compound & case & method & remark & oxygen-17 quadrupolar coupling C_Q [MHz] \\
\hline
amorphous InGaZnO4 of low density (5.24 g/cm³) & O atom (bonded to 4 In; 2.92 Å from the defect) at an O vacancy (charge +2; the missing O was bonded to 2 In and 1 Ga; nearest metals In at 2.4 Å, Ga at 2.5 Å, In at 2.6 Å, Ga at 3.2 Å and In at 3.4 Å) & HSE06 on r²SCAN geometries & such values missed their lab check; a learned potential made the glass & -2.83 \\